First-principles data

PBE0-D3(BJ)//ωB97X-D3(BJ) run on Mo(CO)₃⁻ + PH₃ channel of dissociative attachment to Mo(CO)₃(PH₃) in the gas phase (remark: not checked against measurements) finished: 0 K thermochemical threshold energy = 0.06 eV
r²SCAN+rVV10 run on polar orthorhombic (Pca21) HfO2 with Zr on 75% of the cation sites, stress-free, one quasi-random Zr24Hf8O64 cell, lowest unconstrained path found for polarization reversal in 32 formula units (remark: not checked against measurements; its saddle is one of uniform reversal) finished: energy barrier for polarization reversal = 51.3 meV per formula unit
r²SCAN+rVV10 run on a-HfO₂ with an OH site density of 6.7 sites/nm², reaction iPrOH → OiPr* + H* (by O-H scission; iPrOH = isopropanol), slab cell with a surface area of 1.19 nm² (remark: not checked against measurements; one patch of a glass that a learned potential made) finished: reaction energy before product desorption, relative to the separated reactants = -1.10 eV
r²SCAN+rVV10 run on Pt(111) with 0.9×10¹⁴ cm⁻² Cl adsorbed on the terrace, etch step *PtCl2 + *Cl → PtCl3(g) (the Pt is an adatom, and takes Cl from the terrace), A = 1.07 nm² per surface cell (remark: not checked against measurements; its electronic state is in doubt) finished: ΔE_rxn (to adsorbed products) = 0.12 eV
transition-state theory on r²SCAN+rVV10 run on methylated amorphous SiO₂ with 2.8 Si-CH₃/nm² and 1.4 OH/nm² (model of SiOCH), reaction [C4H7O2]* + Ru(EtCp)2 → EtCp* + [C4H7O2]Ru(EtCp) (Ru(EtCp)2 = bis(ethylcyclopentadienyl)ruthenium) at a full inhibitor layer of butanoic acid (bound by nPrCOOH + OH* → C4H7O2* + H2O; 0.7 per nm²), 10 Pa gas pressure, 1.45 nm² cell (remark: not checked against measurements; a higher saddle may lie on the way; from a constrained structure, not a true saddle; one patch of a glass that a learned potential made; the slab may have a lower form; with estimated vibrations) finished: lg(r_net / s⁻¹) per site, competing pathways excluded, T = 150 °C = -31.0, lg(r_net / s⁻¹) per site, competing pathways excluded, T = 250 °C = -24.4, lg(r_net / s⁻¹) per site, competing pathways excluded, T = 350 °C = -20.2
a collision-limit estimate on ωB97M-V//PBE0-D3(BJ) with Lindemann falloff run on gas-phase reaction Ru(acac)3 → Ru(CH3C(O)CHCO)(acac)2 + CH3, acac: acetylacetonate (remark: not checked against measurements) finished: upper-limit log10 k (k in s⁻¹) at 300 °C with 100 Pa of N₂ as bath gas = -6.1
B3LYP-D4/C-PCM with no outer waters run on aqueous-phase [TaO(C₄H₅O₄)(OH)₂(H₂O)₂], distorted octahedral, singlet, ligand bound by 1 carboxyl O, protonated at carboxyl O; ligand, in any protonation state: succinate finished: highest harmonic frequency = 3803 cm⁻¹
one-shot HSE06 on r²SCAN+rVV10 orbitals and geometries run on isolated slab with 8 metal-atom layers built from bulk P21/c ZrO₂ in the (110) orientation, under +3% biaxial strain, clean surfaces (remark: this method missed its lab check; the k-mesh can miss a band edge) finished: ionisation potential from the bulk valence band maximum averaged over the two faces = 6.82 eV
ωB97M-V/C-PCM//B3LYP-D4 with no outer waters and a literature proton hydration energy run on [Fe(OH)₃(H₂O)]⁻ = [Fe(OH)₄]²⁻ + H⁺ (aqueous) (remark: the same calculation in ωB97M-V/SMD missed its lab check) finished: acidity constant pK_a at 25 °C = 20.3
r²SCAN+rVV10 run on polar orthorhombic (Pca21) ZrO2 with La on 12.5% of the cation sites and F on 6.25% of the anion sites, stress-free, one quasi-random Zr28La4O60F4 cell finished: average Bader charge per La atom = 2.16 e, average Bader charge per Zr atom = 2.69 e, average Bader charge per O atom = -1.34 e, average Bader charge per F atom = -0.81 e
r²SCAN + Boltzmann transport with a constant mean free path run on CsCl-type YMg, geometry optimized at the r²SCAN level (remark: this method missed its lab check; the mean Hall coefficient's sign depends on the scattering that is assumed) finished: ordinary Hall effect (OHE) coefficient at 295 K (weak field, negative for electrons) = 1.78 ×10⁻¹⁰ m³/C
LDA on r²SCAN+rVV10 geometries run on Al in place of Zn at the 180° domain wall on (10-10) in wurtzite ZnO, the zigzag inversion boundary IDB*, charge +1, one defect per 201 Å² of wall, wall moving held flat (remark: not checked against measurements) finished: intrinsic domain-wall motion barrier (no defect) for the same wall area = 3.099 eV
B3LYP-D4/C-PCM with 12 explicit outer waters run on aqueous species Mg(NH₃)(OH)(H₂O)₄⁺, octahedral structure, 2S + 1 = 1 finished: avg. d(Mg–NH3) = 2.182 angstrom, average Mg–O(hydroxide) bond length = 2.031 angstrom, mean Mg–O(H2O) bond length = 2.147 angstrom, number of hydrogen bonds donated to outer-sphere water molecules = 9, number of H-bonds accepted from outer-shell waters = 6
r2SCAN run on beta-gallium(III) oxide, pair made of lithium replacing gallium and a hydrogen interstitial, charge -1, at a 4-fold site of Ga, Cs symmetry, atom: the defect's Li, with 4 O and 1 H as neighbours finished: highest single-atom vibrational wavenumber with all other atoms frozen = 632 cm⁻¹, single-atom vibrational frequency along the axis of intermediate stiffness with all other atoms frozen = 525 cm⁻¹, Einstein wavenumber along the softest principal axis (all other atoms fixed) = 384 cm⁻¹
r2SCAN run on hcp Ru(11-20) under a thin melt-quenched SiO2 layer, layer of 38 atoms per nm², mean of 2 samples, 80 Å² surface cell (remark: not checked against measurements; a learned potential made the layer) finished: k∥-conserving fraction of electron reflection = 0.54, R_inter (fraction of electrons reflected into another band) = 0.54
r²SCAN-D4//ωB97X-D3(BJ) run on dissociative electron ionisation of an isolated CHF=CF molecule into CHFC⁺, atomic fluorine and 2 outgoing electrons, parent molecule: 1,2-difluorovinyl radical (remark: not checked against measurements) finished: 0 K thermochemical threshold energy = 15.54 eV
HISS run on 4H-silicon carbide, vacancy on the silicon sublattice, at the k site of Si, total magnetic moment 2 μ_B for q = -2 and 1 μ_B for q = -3 (remark: such values missed their lab check) finished: vertical optical emission energy, conduction band to defect, charge -2 before capture = 0.19 eV, vertical photoionization energy for electron emission from charge state -3 = 1.06 eV, vertical emission energy for radiative hole capture at charge state -3 = 2.63 eV, vertical valence-band-to-defect transition energy, initial charge -2 = 3.49 eV
RPBE run on Si dangling bond with three Si back-bonds near the SiO₂/Si₀.₇₅Ge₀.₂₅(001) interface, the Si₀.₇₅Ge₀.₂₅ strained to Si, 0.8 Å into the Si0.75Ge0.25 from interface 2, total charge 0, reaction: Si• + HF → Si-F + H (remark: one path at one site in one model; the released atom ends up bonded, not free; not checked against measurements) finished: IS energy referenced to the separated reactants, neutral dangling bond and gas-phase HF = 0.38 eV, transition-state energy relative to the isolated neutral dangling bond and gas-phase HF = 1.29 eV, ΔE of reaction, isolated reactants to isolated products = 0.73 eV
PBE0-D3(BJ)//ωB97X-D3(BJ) run on dissociative electron ionisation of an isolated WClBr₂ molecule into WClBr⁺, atomic bromine and 2 outgoing electrons (remark: not checked against measurements) finished: 0 K thermochemical threshold energy = 11.75 eV
HSE06 run on C interstitial at SiO₂/4H-SiC interfaces on the two polar faces, 2.1 Å into the amorphous SiO2 from interface 1, the Si face, (0001), of 4H-SiC against SiO2, bonded to 1 O at charge +2, bonded to 1 H + 1 O + 1 Si at charge -1 (remark: one site in one model; shallow levels aren't counted; the defect moves or rebonds away from this site; its depth differs with its charge) finished: favored charge state with the Fermi energy at the 4H-SiC VBM = 2 e
rev-vdW-DF2//r²SCAN+rVV10 run on bare Mo(110), MoOCl4 adsorbed on a full inhibitor layer of (dimethylamino)trimethylsilane (bound by SiMe3(NMe2) → SiC5H14N* + ½ H2; 2.0 per nm²), less one molecule per cell,, 1.54 nm² cell (remark: not checked against measurements) finished: non-dissociative adsorption energy (negative if bound) = -6.56 eV
ωB97X-D3(BJ) run on Rh(C₂H₅)Cl₂···Zn(C₂H₅)Cl product complex formed by gas-phase ligand exchange between RhCl₃ and Zn(C₂H₅)₂, in the singlet electronic state finished: length of the extra rhodium-carbon bond connecting the two reaction partners = 2.25 angstrom, Mayer bond index of the additional Rh–C bond joining the two reactants = 0.31, length of the extra rhodium-hydrogen bond connecting the two reaction partners = 1.76 angstrom, Mayer bond index of the additional Rh–H bond joining the two reactants = 0.34, length of the extra chlorine-zinc bond connecting the two reaction partners = 2.30 angstrom, Mayer bond index of the additional Cl–Zn bond joining the two reactants = 0.53
HSE06 on r²SCAN geometries run on InAs (F-43m) with Zn on 3.7% of the In sites (6.6×10²⁰ cm⁻³), periodic array of neutral dopants, at the undoped r2SCAN+rVV10 lattice, no spin-orbit coupling (remark: not checked against measurements) finished: number of free holes per dopant atom = 1, calculated bandgap of the undoped material = 0.399 eV
rev-vdW-DF2//r²SCAN+rVV10 run on HfF₄(100) slab, ligand transfer F* + Al(CH3)3 → CH3* + AlF(CH3)2, which hands CH3 to a top Hf atom (originally bonded to 6 F), A = 1.52 nm² per surface cell (remark: r2SCAN+rVV10 missed its lab check on barriers; a higher saddle may lie on the way) finished: activation barrier relative to the adsorbed state = 0.16 eV, ETS relative to the separated reactants = -1.00 eV, ETS − E_products(ads) = 0.38 eV, effective activation energy Ea,eff (largest uphill climb from any state to a later one, desorption included) = 1.58 eV